Relaxed structures from a DFT study of Mg on Mo's site in free-standing monolayer 2H-MoSe2

They can include metastable forms and reference structures, such as a clean host or a free molecule. Learned potentials proposed many of the starting structures, and made any amorphous part.

A slab (MgMo35Se72, charge -1, net moment 1 μB), relaxed in HSE06:
108
Lattice="19.6876 0 0 -9.8438 17.05 0 0 0 19" pbc="T T F"
Se 0.002 2.025 7.831
Se -1.65 4.797 7.838
Se 1.651 4.802 7.834
Se -3.283 7.593 7.846
Se 0 7.604 7.847
Se 3.283 7.595 7.846
Se -4.908 10.408 7.846
Se -1.635 10.421 7.846
Se 1.636 10.422 7.846
Se 4.908 10.409 7.846
Se -6.509 13.219 7.836
Se -3.257 13.247 7.847
Se 3.258 13.248 7.847
Se 6.51 13.219 7.835
Se 0.001 13.255 7.846
Se -8.076 16.03 7.826
Se 8.087 16.034 7.828
Se -4.857 16.078 7.836
Se -1.623 16.096 7.846
Se 1.626 16.096 7.846
Se 4.863 16.08 7.838
Se 3.262 1.881 7.876
Se 6.564 1.894 7.851
Se 9.844 1.896 7.851
Se 13.122 1.894 7.851
Se 16.422 1.885 7.871
Se 4.922 4.738 7.851
Se 8.203 4.737 7.852
Se 11.484 4.737 7.852
Se 14.765 4.739 7.851
Se 6.563 7.578 7.851
Se 9.844 7.578 7.852
Se 13.124 7.578 7.851
Se 8.201 10.42 7.851
Se 11.485 10.42 7.852
Se 9.845 13.287 7.877
Mo 4.925 2.844 9.5
Mo 8.205 2.841 9.5
Mo 11.483 2.842 9.5
Mo 14.762 2.844 9.5
Mo -1.655 2.944 9.5
Mo 1.647 2.955 9.5
Mo -3.29 5.713 9.5
Mo 0.001 5.724 9.5
Mo 3.29 5.714 9.5
Mo 6.562 5.685 9.5
Mo 9.843 5.684 9.5
Mo 13.124 5.685 9.5
Mo -4.919 8.525 9.5
Mo -1.641 8.538 9.5
Mo 1.641 8.539 9.5
Mo 4.92 8.526 9.5
Mo 8.202 8.525 9.5
Mo 11.486 8.525 9.5
Mo -6.539 11.344 9.5
Mo 6.539 11.344 9.5
Mo -3.269 11.358 9.501
Mo 0.001 11.366 9.5
Mo 3.269 11.359 9.5
Mo 9.843 11.364 9.5
Mo -8.107 14.143 9.5
Mo 8.107 14.148 9.5
Mo -4.884 14.187 9.501
Mo -1.627 14.202 9.501
Mo 1.629 14.202 9.5
Mo 4.886 14.187 9.5
Mg -9.838 17.041 9.499
Mo -6.457 17.001 9.5
Mo -3.249 17.041 9.5
Mo 0.001 17.048 9.5
Mo 3.25 17.043 9.5
Mo 6.466 17.011 9.5
Se 3.262 1.881 11.124
Se 6.564 1.894 11.149
Se 9.844 1.896 11.15
Se 13.122 1.894 11.15
Se 16.422 1.885 11.129
Se 4.922 4.738 11.149
Se 8.203 4.737 11.149
Se 11.484 4.737 11.149
Se 14.765 4.738 11.149
Se 6.563 7.578 11.149
Se 9.844 7.578 11.149
Se 13.124 7.578 11.15
Se 8.201 10.419 11.149
Se 11.485 10.42 11.149
Se 9.845 13.287 11.124
Se 0.002 2.024 11.168
Se -1.65 4.797 11.162
Se 1.651 4.802 11.166
Se -3.283 7.593 11.155
Se 0 7.603 11.154
Se 3.284 7.595 11.154
Se -4.908 10.408 11.155
Se -1.635 10.421 11.155
Se 1.636 10.422 11.155
Se 4.908 10.409 11.155
Se -6.509 13.219 11.165
Se -3.256 13.247 11.154
Se 3.258 13.248 11.154
Se 6.51 13.219 11.165
Se 0.001 13.255 11.155
Se -8.076 16.031 11.174
Se 8.088 16.034 11.171
Se -4.857 16.078 11.165
Se -1.623 16.096 11.155
Se 1.626 16.096 11.155
Se 4.863 16.08 11.162

A slab (MgMo35Se72, charge -1, net moment 1 μB), relaxed in HSE06:
108
Lattice="19.6876 0 0 -9.8438 17.05 0 0 0 19" pbc="T T F"
Se 0.001 2.04 7.826
Se -1.651 4.803 7.835
Se 1.651 4.804 7.835
Se -3.284 7.595 7.846
Se 0 7.606 7.846
Se 3.284 7.595 7.846
Se -4.909 10.409 7.845
Se -1.636 10.423 7.845
Se 1.636 10.423 7.845
Se 4.909 10.409 7.846
Se -6.514 13.221 7.838
Se -3.259 13.247 7.847
Se 3.259 13.247 7.847
Se 6.514 13.221 7.838
Se 0 13.255 7.845
Se -8.088 16.037 7.831
Se 8.088 16.038 7.831
Se -4.859 16.078 7.834
Se -1.625 16.096 7.846
Se 1.625 16.095 7.846
Se 4.859 16.078 7.835
Se 3.259 1.883 7.876
Se 6.564 1.892 7.851
Se 9.844 1.894 7.851
Se 13.124 1.892 7.851
Se 16.428 1.882 7.877
Se 4.922 4.736 7.851
Se 8.203 4.735 7.851
Se 11.485 4.735 7.851
Se 14.766 4.736 7.851
Se 6.563 7.576 7.851
Se 9.844 7.576 7.851
Se 13.125 7.576 7.851
Se 8.201 10.416 7.851
Se 11.486 10.417 7.851
Se 9.844 13.278 7.872
Mg -0.001 0.011 9.5
Mo 4.925 2.842 9.5
Mo 8.204 2.84 9.5
Mo 11.484 2.84 9.5
Mo 14.763 2.842 9.5
Mo -1.65 2.956 9.5
Mo 1.65 2.957 9.5
Mo -3.289 5.715 9.5
Mo 0 5.727 9.5
Mo 3.29 5.715 9.5
Mo 6.563 5.684 9.5
Mo 9.844 5.682 9.5
Mo 13.126 5.684 9.5
Mo -4.92 8.526 9.5
Mo -1.641 8.54 9.5
Mo 1.642 8.54 9.5
Mo 4.921 8.526 9.5
Mo 8.202 8.522 9.5
Mo 11.486 8.522 9.5
Mo -6.54 11.343 9.5
Mo 6.541 11.343 9.5
Mo -3.27 11.359 9.5
Mo 0 11.367 9.5
Mo 3.27 11.359 9.5
Mo 9.844 11.361 9.5
Mo -8.121 14.143 9.5
Mo 8.121 14.143 9.501
Mo -4.886 14.188 9.5
Mo -1.628 14.201 9.5
Mo 1.628 14.201 9.5
Mo 4.886 14.188 9.501
Mo -6.462 16.997 9.5
Mo -3.25 17.041 9.5
Mo 0 17.047 9.5
Mo 3.25 17.041 9.5
Mo 6.462 16.997 9.501
Se 3.259 1.883 11.124
Se 6.564 1.892 11.149
Se 9.844 1.894 11.149
Se 13.124 1.892 11.149
Se 16.429 1.883 11.124
Se 4.922 4.736 11.149
Se 8.203 4.735 11.149
Se 11.485 4.735 11.149
Se 14.766 4.736 11.149
Se 6.563 7.576 11.149
Se 9.844 7.576 11.149
Se 13.125 7.576 11.15
Se 8.201 10.416 11.15
Se 11.486 10.416 11.149
Se 9.844 13.278 11.13
Se 0.001 2.04 11.174
Se -1.65 4.803 11.165
Se 1.651 4.804 11.165
Se -3.284 7.595 11.154
Se 0 7.606 11.154
Se 3.284 7.595 11.154
Se -4.909 10.409 11.155
Se -1.636 10.423 11.155
Se 1.636 10.422 11.155
Se 4.909 10.409 11.155
Se -6.514 13.221 11.162
Se -3.259 13.247 11.154
Se 3.259 13.247 11.154
Se 6.514 13.221 11.163
Se 0 13.255 11.155
Se -8.088 16.037 11.169
Se 8.088 16.038 11.17
Se -4.859 16.078 11.166
Se -1.625 16.096 11.155
Se 1.624 16.095 11.155
Se 4.859 16.078 11.166

A slab (MgMo35Se72, charge -2, net moment 2 μB), relaxed in r2SCAN+rVV10:
108
Lattice="19.822 0 0 -9.911 17.1663 0 0 0 19" pbc="T T F"
Se 3.315 1.914 7.839
Se 6.619 1.907 7.842
Se 9.919 1.907 7.842
Se 13.224 1.902 7.844
Se 0.002 2.013 7.823
Se -1.654 4.83 7.824
Se 1.667 4.804 7.837
Se 4.962 4.778 7.842
Se 8.266 4.772 7.842
Se 11.571 4.768 7.844
Se 14.876 4.764 7.843
Se -3.301 7.645 7.837
Se 0.005 7.65 7.837
Se 3.304 7.642 7.833
Se 6.611 7.635 7.842
Se 9.916 7.636 7.844
Se 13.219 7.632 7.842
Se -4.941 10.484 7.837
Se -1.647 10.493 7.835
Se 1.644 10.49 7.836
Se 4.938 10.478 7.837
Se 8.26 10.501 7.844
Se 11.565 10.5 7.843
Se -6.554 13.319 7.823
Se -3.283 13.344 7.837
Se -0.004 13.344 7.836
Se 3.273 13.333 7.838
Se 6.544 13.306 7.822
Se 8.138 16.142 7.827
Se -8.167 16.16 7.822
Se -4.917 16.207 7.837
Se -1.64 16.206 7.833
Se 1.633 16.203 7.838
Se 4.885 16.179 7.823
Se 16.56 1.885 7.877
Se 9.913 13.399 7.877
Mg 0.002 0 9.498
Mo 3.38 0.019 9.495
Mo 1.707 2.918 9.496
Mo 4.968 2.868 9.496
Mo 8.27 2.864 9.497
Mo 11.571 2.858 9.498
Mo 14.875 2.859 9.499
Mo -1.623 2.973 9.498
Mo 6.616 5.73 9.497
Mo 9.918 5.726 9.497
Mo 13.224 5.724 9.498
Mo -3.303 5.75 9.497
Mo 0.001 5.758 9.497
Mo 3.311 5.755 9.496
Mo -4.949 8.586 9.497
Mo -1.648 8.597 9.497
Mo 1.654 8.595 9.497
Mo 4.95 8.583 9.497
Mo 8.261 8.591 9.498
Mo 11.57 8.589 9.498
Mo -6.582 11.43 9.497
Mo -3.289 11.44 9.497
Mo -0.002 11.442 9.497
Mo 3.286 11.433 9.498
Mo 6.578 11.422 9.499
Mo 9.913 11.452 9.499
Mo 8.141 14.237 9.501
Mo -8.146 14.273 9.498
Mo -4.924 14.287 9.497
Mo -1.64 14.301 9.497
Mo 1.634 14.295 9.498
Mo 4.909 14.278 9.5
Mo 6.489 17.098 9.501
Mo -3.271 17.155 9.496
Mo -0.003 17.161 9.498
Mo 3.27 17.151 9.499
Se 6.618 1.907 11.15
Se 16.56 1.887 11.122
Se 4.961 4.777 11.15
Se 9.915 13.398 11.121
Se 3.316 1.914 11.152
Se 9.918 1.907 11.153
Se 13.224 1.903 11.153
Se 0.002 2.013 11.171
Se -1.653 4.831 11.171
Se 1.668 4.803 11.155
Se 8.266 4.772 11.152
Se 11.571 4.769 11.151
Se 14.876 4.765 11.153
Se -3.301 7.645 11.157
Se 0.005 7.65 11.157
Se 3.304 7.641 11.16
Se 6.611 7.634 11.152
Se 9.916 7.635 11.151
Se 13.219 7.632 11.153
Se -4.94 10.485 11.157
Se -1.647 10.493 11.159
Se 1.643 10.489 11.159
Se 4.938 10.477 11.159
Se 8.26 10.5 11.153
Se 11.566 10.5 11.153
Se -6.552 13.319 11.171
Se -3.283 13.345 11.156
Se -0.005 13.344 11.159
Se 3.272 13.332 11.16
Se 6.543 13.305 11.178
Se 8.137 16.142 11.173
Se -8.166 16.16 11.171
Se -4.917 16.208 11.155
Se -1.641 16.206 11.16
Se 1.631 16.203 11.159
Se 4.884 16.179 11.178

A slab (MgMo35Se72, charge -2), relaxed in r2SCAN+rVV10:
108
Lattice="19.822 0 0 -9.911 17.1663 0 0 0 19" pbc="T T F"
Se 6.607 1.908 7.844
Se 9.913 1.909 7.845
Se 13.218 1.908 7.846
Se 0.001 2.053 7.835
Se -1.664 4.837 7.833
Se 1.665 4.836 7.834
Se 4.954 4.771 7.844
Se 8.26 4.77 7.845
Se 11.565 4.77 7.846
Se 14.869 4.769 7.845
Se -3.304 7.65 7.838
Se 6.607 7.633 7.845
Se 9.912 7.633 7.846
Se 13.216 7.632 7.845
Se 0.001 7.661 7.838
Se 3.305 7.651 7.837
Se -4.94 10.483 7.838
Se -1.646 10.496 7.838
Se 1.646 10.496 7.839
Se 4.94 10.483 7.838
Se 8.259 10.496 7.845
Se 11.564 10.495 7.845
Se -6.556 13.31 7.833
Se -3.278 13.339 7.838
Se 0.001 13.347 7.839
Se 3.279 13.339 7.839
Se 6.556 13.309 7.834
Se -8.134 16.143 7.835
Se 8.135 16.143 7.838
Se -4.892 16.193 7.833
Se -1.635 16.206 7.837
Se 1.636 16.206 7.839
Se 4.891 16.192 7.834
Se 3.282 1.896 7.862
Se 16.544 1.895 7.865
Se 9.912 13.382 7.865
Mg 0.002 0.002 9.498
Mo 4.954 2.862 9.498
Mo 8.261 2.862 9.5
Mo 11.564 2.862 9.501
Mo 14.87 2.861 9.5
Mo -1.656 2.967 9.499
Mo 1.662 2.964 9.498
Mo 6.607 5.726 9.499
Mo 9.912 5.724 9.5
Mo 13.217 5.725 9.501
Mo -3.312 5.76 9.5
Mo 0 5.773 9.499
Mo 3.313 5.761 9.499
Mo -4.95 8.588 9.501
Mo -1.651 8.601 9.5
Mo 1.652 8.601 9.5
Mo 4.951 8.588 9.5
Mo 8.258 8.587 9.5
Mo 11.565 8.586 9.5
Mo -6.58 11.421 9.5
Mo -3.289 11.439 9.5
Mo 0 11.446 9.501
Mo 3.29 11.439 9.501
Mo 6.58 11.421 9.5
Mo 9.912 11.45 9.5
Mo 8.173 14.25 9.499
Mo -8.173 14.251 9.499
Mo -4.913 14.283 9.499
Mo -1.638 14.299 9.5
Mo 1.639 14.299 9.501
Mo 4.913 14.283 9.501
Mo -6.515 17.126 9.498
Mo 6.515 17.122 9.5
Mo -3.267 17.158 9.499
Mo 0 17.163 9.5
Mo 3.268 17.158 9.501
Se 3.282 1.896 11.134
Se 16.546 1.895 11.134
Se 9.913 13.383 11.134
Se 6.606 1.908 11.154
Se 9.912 1.909 11.155
Se 13.218 1.908 11.156
Se 0.002 2.053 11.161
Se -1.663 4.836 11.166
Se 1.665 4.835 11.164
Se 4.954 4.77 11.154
Se 8.259 4.77 11.154
Se 11.564 4.77 11.155
Se 14.87 4.769 11.156
Se -3.304 7.65 11.162
Se 3.305 7.65 11.162
Se 6.607 7.632 11.155
Se 9.912 7.633 11.155
Se 13.216 7.632 11.156
Se 0.001 7.66 11.162
Se -4.94 10.483 11.162
Se -1.646 10.496 11.162
Se 1.646 10.496 11.162
Se 4.94 10.482 11.163
Se 8.26 10.496 11.155
Se 11.564 10.496 11.155
Se -6.557 13.311 11.165
Se -3.279 13.34 11.162
Se 0 13.347 11.162
Se 3.279 13.339 11.163
Se 6.557 13.31 11.166
Se -8.134 16.144 11.162
Se 8.136 16.143 11.16
Se -4.893 16.194 11.164
Se -1.636 16.207 11.162
Se 1.636 16.206 11.163
Se 4.892 16.193 11.167

A slab (MgMo35Se72, charge -2, net moment 2 μB), relaxed in HSE06:
108
Lattice="19.6876 0 0 -9.8438 17.05 0 0 0 19" pbc="T T F"
Se 0.001 2.009 7.833
Se -1.645 4.797 7.836
Se 1.655 4.779 7.844
Se -3.281 7.593 7.847
Se 0.001 7.598 7.847
Se 3.279 7.591 7.844
Se -4.908 10.411 7.848
Se -1.637 10.421 7.845
Se 1.63 10.418 7.845
Se 4.901 10.405 7.846
Se -6.504 13.223 7.828
Se 3.248 13.243 7.846
Se 6.49 13.21 7.824
Se -3.26 13.252 7.848
Se -0.005 13.253 7.846
Se -8.101 16.041 7.827
Se 8.078 16.022 7.833
Se -4.879 16.093 7.845
Se -1.629 16.095 7.844
Se 1.621 16.093 7.846
Se 4.854 16.071 7.832
Se 3.288 1.9 7.857
Se 6.571 1.894 7.855
Se 9.848 1.894 7.852
Se 13.131 1.89 7.853
Se 16.442 1.879 7.881
Se 4.925 4.745 7.854
Se 8.207 4.739 7.852
Se 11.488 4.736 7.853
Se 14.771 4.734 7.852
Se 6.564 7.582 7.852
Se 9.845 7.583 7.854
Se 13.127 7.579 7.852
Se 8.201 10.428 7.853
Se 11.484 10.428 7.853
Se 9.846 13.31 7.892
Mo 3.371 0.009 9.5
Mo 8.212 2.844 9.5
Mo 11.489 2.839 9.5
Mo 14.769 2.841 9.5
Mo -1.622 2.949 9.5
Mo 1.686 2.915 9.5
Mo 4.933 2.85 9.5
Mo -3.284 5.712 9.5
Mo -0.001 5.72 9.5
Mo 3.287 5.719 9.5
Mo 6.569 5.69 9.5
Mo 9.847 5.686 9.5
Mo 13.129 5.686 9.5
Mo -4.918 8.526 9.5
Mo -1.639 8.538 9.5
Mo 1.64 8.537 9.5
Mo 4.914 8.524 9.5
Mo 8.202 8.532 9.5
Mo 11.488 8.53 9.5
Mo 6.53 11.343 9.5
Mo -6.538 11.351 9.5
Mo -3.268 11.361 9.5
Mo -0.004 11.364 9.5
Mo 3.261 11.355 9.5
Mo 9.843 11.371 9.5
Mo 8.066 14.134 9.5
Mo -8.078 14.164 9.5
Mo -4.89 14.187 9.5
Mo -1.629 14.203 9.5
Mo 1.621 14.198 9.5
Mo 4.874 14.177 9.5
Mg -9.835 17.044 9.501
Mo -3.249 17.037 9.5
Mo -0.003 17.044 9.5
Mo 3.247 17.036 9.5
Mo 6.446 16.992 9.5
Se 3.289 1.9 11.144
Se 6.571 1.894 11.146
Se 9.848 1.894 11.148
Se 13.131 1.89 11.147
Se 16.441 1.879 11.119
Se 4.925 4.746 11.147
Se 8.207 4.739 11.148
Se 11.489 4.736 11.147
Se 14.771 4.734 11.148
Se 6.564 7.582 11.148
Se 9.845 7.583 11.147
Se 13.126 7.579 11.149
Se 8.201 10.428 11.148
Se 11.484 10.428 11.148
Se 9.846 13.31 11.108
Se 0 2.009 11.168
Se -1.645 4.797 11.164
Se 1.655 4.78 11.156
Se -3.281 7.593 11.153
Se 0.001 7.598 11.153
Se 3.279 7.592 11.157
Se -4.908 10.411 11.152
Se -1.637 10.421 11.155
Se 1.63 10.419 11.155
Se 4.901 10.405 11.154
Se -6.504 13.223 11.172
Se 3.248 13.243 11.154
Se 6.49 13.21 11.176
Se -3.26 13.252 11.153
Se -0.005 13.253 11.155
Se -8.1 16.041 11.174
Se 8.078 16.021 11.167
Se -4.879 16.093 11.156
Se -1.629 16.095 11.156
Se 1.621 16.093 11.154
Se 4.854 16.071 11.168

A slab (MgMo35Se72, charge -2), relaxed in HSE06:
108
Lattice="19.6876 0 0 -9.8438 17.05 0 0 0 19" pbc="T T F"
Se 0.003 2.051 7.843
Se -1.653 4.805 7.841
Se 1.656 4.805 7.841
Se -3.283 7.597 7.846
Se 0 7.607 7.845
Se 3.282 7.598 7.844
Se -4.907 10.41 7.845
Se -1.636 10.423 7.846
Se 1.634 10.423 7.846
Se 4.905 10.408 7.845
Se -6.515 13.218 7.843
Se -3.259 13.248 7.846
Se 3.255 13.246 7.846
Se 6.509 13.213 7.842
Se -0.001 13.255 7.846
Se -8.071 16.026 7.839
Se 8.067 16.021 7.844
Se -4.859 16.083 7.841
Se -1.625 16.095 7.845
Se 1.623 16.094 7.846
Se 4.855 16.079 7.842
Se 3.262 1.883 7.87
Se 6.563 1.894 7.852
Se 9.845 1.893 7.852
Se 13.128 1.893 7.853
Se 16.434 1.878 7.876
Se 4.922 4.738 7.851
Se 8.204 4.736 7.852
Se 11.486 4.735 7.853
Se 14.769 4.734 7.853
Se 6.562 7.579 7.852
Se 9.844 7.578 7.852
Se 13.126 7.578 7.852
Se 8.202 10.42 7.853
Se 11.485 10.42 7.853
Se 9.843 13.285 7.872
Mg 0.004 -0.002 9.5
Mo 4.922 2.843 9.499
Mo 8.205 2.841 9.5
Mo 11.485 2.84 9.5
Mo 14.769 2.839 9.501
Mo -1.643 2.95 9.501
Mo 1.655 2.947 9.499
Mo -3.29 5.72 9.501
Mo 0.001 5.735 9.5
Mo 3.292 5.723 9.499
Mo 6.563 5.685 9.5
Mo 9.845 5.683 9.5
Mo 13.127 5.684 9.5
Mo -4.917 8.528 9.5
Mo -1.64 8.542 9.5
Mo 1.64 8.541 9.5
Mo 4.916 8.528 9.5
Mo 8.202 8.524 9.5
Mo 11.486 8.524 9.5
Mo -6.536 11.341 9.5
Mo 6.533 11.338 9.501
Mo -3.269 11.36 9.5
Mo -0.001 11.367 9.5
Mo 3.266 11.359 9.5
Mo 9.843 11.367 9.501
Mo -8.123 14.148 9.5
Mo 8.116 14.144 9.501
Mo -4.881 14.185 9.5
Mo -1.628 14.201 9.5
Mo 1.626 14.199 9.501
Mo 4.877 14.182 9.501
Mo -6.468 17.011 9.499
Mo -3.245 17.04 9.5
Mo -0.001 17.044 9.5
Mo 3.244 17.039 9.501
Mo 6.467 16.998 9.501
Se 3.262 1.883 11.128
Se 6.562 1.894 11.147
Se 9.844 1.894 11.148
Se 13.127 1.893 11.149
Se 16.435 1.879 11.126
Se 4.922 4.738 11.147
Se 8.204 4.736 11.148
Se 11.486 4.735 11.148
Se 14.769 4.735 11.148
Se 6.562 7.578 11.148
Se 9.844 7.578 11.148
Se 13.126 7.578 11.148
Se 8.202 10.419 11.148
Se 11.485 10.42 11.148
Se 9.843 13.285 11.129
Se 0.004 2.052 11.158
Se -1.653 4.806 11.16
Se 1.657 4.804 11.158
Se -3.283 7.597 11.155
Se 0 7.607 11.155
Se 3.282 7.597 11.155
Se -4.907 10.41 11.155
Se -1.636 10.423 11.155
Se 1.634 10.423 11.155
Se 4.905 10.408 11.156
Se -6.514 13.218 11.158
Se -3.259 13.248 11.155
Se 3.254 13.246 11.156
Se 6.51 13.212 11.16
Se -0.002 13.255 11.155
Se -8.071 16.028 11.16
Se 8.067 16.021 11.158
Se -4.86 16.084 11.158
Se -1.625 16.095 11.155
Se 1.623 16.094 11.156
Se 4.854 16.079 11.161

A slab (MgMo35Se72, charge -2), relaxed in HSE06:
108
Lattice="19.6876 0 0 -9.8438 17.05 0 0 0 19" pbc="T T F"
Se -0.004 2.018 7.834
Se -1.647 4.802 7.835
Se 1.654 4.784 7.843
Se -3.281 7.594 7.846
Se 0.002 7.601 7.846
Se 3.281 7.593 7.843
Se -4.907 10.411 7.846
Se -1.636 10.422 7.844
Se 1.633 10.42 7.845
Se 4.905 10.407 7.845
Se -6.507 13.221 7.833
Se 3.252 13.244 7.846
Se 6.5 13.216 7.831
Se -3.259 13.25 7.846
Se -0.003 13.254 7.845
Se -8.096 16.036 7.831
Se 8.077 16.027 7.83
Se -4.874 16.09 7.844
Se -1.627 16.095 7.843
Se 1.622 16.093 7.846
Se 4.854 16.072 7.831
Se 3.282 1.895 7.857
Se 6.569 1.892 7.853
Se 9.847 1.893 7.852
Se 13.13 1.89 7.852
Se 16.441 1.88 7.881
Se 4.924 4.742 7.853
Se 8.206 4.737 7.851
Se 11.488 4.735 7.852
Se 14.771 4.735 7.852
Se 6.564 7.581 7.852
Se 9.845 7.581 7.853
Se 13.127 7.579 7.851
Se 8.203 10.426 7.852
Se 11.486 10.424 7.852
Se 9.848 13.3 7.883
Mo 4.93 2.846 9.499
Mo 8.21 2.843 9.499
Mo 11.488 2.839 9.499
Mo 14.769 2.842 9.5
Mo 1.68 2.92 9.499
Mo -1.626 2.955 9.499
Mo -3.286 5.715 9.499
Mo -0.002 5.724 9.499
Mo 3.288 5.719 9.499
Mo 6.567 5.688 9.499
Mo 9.847 5.685 9.499
Mo 13.129 5.685 9.499
Mo -4.917 8.527 9.499
Mo -1.639 8.539 9.499
Mo 1.641 8.538 9.499
Mo 4.916 8.526 9.499
Mo 8.203 8.529 9.499
Mo 11.488 8.527 9.499
Mo -6.537 11.346 9.499
Mo 6.533 11.343 9.5
Mo -3.267 11.36 9.499
Mo -0.002 11.365 9.499
Mo 3.265 11.356 9.5
Mo 9.846 11.369 9.5
Mo 8.091 14.135 9.5
Mo -8.093 14.163 9.5
Mo -4.887 14.185 9.499
Mo -1.628 14.202 9.499
Mo 1.624 14.199 9.5
Mo 4.877 14.181 9.5
Mo -6.475 17.046 9.499
Mo -3.246 17.037 9.499
Mo -0.002 17.044 9.499
Mo 3.247 17.036 9.5
Mo 6.445 16.993 9.5
Mg 9.841 17.047 9.499
Se 3.282 1.895 11.141
Se 6.569 1.892 11.145
Se 9.847 1.893 11.147
Se 13.13 1.89 11.147
Se 16.441 1.88 11.118
Se 4.924 4.742 11.146
Se 8.206 4.737 11.147
Se 11.488 4.736 11.146
Se 14.771 4.735 11.147
Se 6.564 7.581 11.147
Se 9.845 7.581 11.146
Se 13.127 7.579 11.148
Se 8.203 10.426 11.147
Se 11.486 10.424 11.147
Se 9.848 13.3 11.116
Se -0.004 2.017 11.164
Se -1.647 4.802 11.164
Se 1.654 4.784 11.155
Se -3.281 7.594 11.153
Se 0.002 7.601 11.153
Se 3.281 7.593 11.155
Se -4.906 10.411 11.153
Se -1.636 10.422 11.154
Se 1.633 10.42 11.154
Se 4.904 10.407 11.154
Se -6.506 13.221 11.166
Se 3.252 13.244 11.154
Se 6.5 13.215 11.169
Se -3.259 13.25 11.153
Se -0.003 13.253 11.154
Se -8.096 16.036 11.168
Se 8.077 16.027 11.17
Se -4.874 16.09 11.155
Se -1.627 16.095 11.155
Se 1.622 16.093 11.154
Se 4.854 16.072 11.169

A slab (MgMo35Se72, charge +1, net moment 1 μB), relaxed in rev-vdW-DF2:
108
Lattice="19.8217 0 0 -9.9108 17.1661 0 0 0 19" pbc="T T F"
Se 3.315 1.914 7.827
Se 6.62 1.915 7.825
Se 9.914 1.913 7.824
Se 13.214 1.913 7.827
Se 16.537 1.89 7.844
Se 0.003 2.031 7.81
Se -1.667 4.826 7.818
Se 1.673 4.817 7.824
Se 4.968 4.777 7.825
Se 8.266 4.772 7.826
Se 11.563 4.77 7.827
Se 14.862 4.769 7.824
Se -3.308 7.641 7.825
Se 0.001 7.647 7.824
Se 3.309 7.641 7.822
Se 6.614 7.629 7.824
Se 9.913 7.629 7.827
Se 13.212 7.628 7.824
Se -4.948 10.48 7.825
Se -1.65 10.491 7.824
Se 1.646 10.489 7.824
Se 4.944 10.475 7.823
Se 8.264 10.487 7.827
Se 11.561 10.487 7.824
Se -6.565 13.309 7.818
Se -3.288 13.344 7.824
Se -0.004 13.347 7.824
Se 3.278 13.337 7.824
Se 6.551 13.297 7.815
Se 9.905 13.377 7.844
Se 8.108 16.125 7.805
Se -8.151 16.152 7.81
Se -4.904 16.206 7.824
Se -1.639 16.211 7.822
Se 1.633 16.21 7.823
Se 4.881 16.19 7.816
Mo 3.378 0.001 9.5
Mo 6.637 0.005 9.501
Mo 9.909 0.006 9.501
Mo 13.183 0.002 9.501
Mo -1.64 2.947 9.501
Mo 1.689 2.925 9.5
Mo 4.968 2.869 9.501
Mo 8.267 2.866 9.501
Mo 11.563 2.862 9.501
Mo 14.871 2.864 9.501
Mo 0 5.75 9.501
Mo 3.324 5.746 9.501
Mo 6.616 5.727 9.501
Mo 9.914 5.724 9.501
Mo 13.216 5.724 9.501
Mo 16.502 5.739 9.501
Mo -1.653 8.59 9.501
Mo 1.654 8.589 9.501
Mo 4.96 8.578 9.501
Mo 8.26 8.583 9.501
Mo 11.565 8.583 9.501
Mo 14.861 8.58 9.501
Mo -3.298 11.44 9.501
Mo -0.002 11.443 9.501
Mo 3.294 11.434 9.501
Mo 6.594 11.416 9.501
Mo 9.915 11.446 9.501
Mo 13.221 11.422 9.501
Mo 8.167 14.239 9.501
Mo -8.178 14.271 9.5
Mo -4.932 14.291 9.501
Mo -1.646 14.304 9.501
Mo 1.639 14.302 9.501
Mo 4.922 14.285 9.501
Mo 6.505 17.12 9.5
Mg 9.894 17.155 9.498
Se 3.315 1.914 11.174
Se 6.62 1.915 11.176
Se 9.914 1.913 11.178
Se 13.214 1.914 11.175
Se 16.537 1.89 11.158
Se 0.003 2.029 11.189
Se -1.667 4.826 11.183
Se 1.673 4.816 11.177
Se 4.968 4.776 11.177
Se 8.266 4.772 11.176
Se 11.563 4.77 11.175
Se 14.862 4.769 11.178
Se -3.308 7.641 11.177
Se 0.001 7.647 11.178
Se 3.309 7.641 11.18
Se 6.614 7.629 11.178
Se 9.913 7.629 11.175
Se 13.212 7.628 11.178
Se -4.947 10.48 11.177
Se -1.65 10.491 11.178
Se 1.646 10.489 11.178
Se 4.944 10.475 11.179
Se 8.264 10.487 11.175
Se 11.561 10.487 11.178
Se -6.565 13.31 11.184
Se -3.288 13.344 11.178
Se -0.004 13.347 11.178
Se 3.278 13.337 11.178
Se 6.551 13.297 11.187
Se 9.905 13.377 11.158
Se 8.11 16.125 11.195
Se -8.152 16.154 11.189
Se -4.904 16.206 11.177
Se -1.639 16.211 11.179
Se 1.632 16.21 11.179
Se 4.882 16.191 11.186
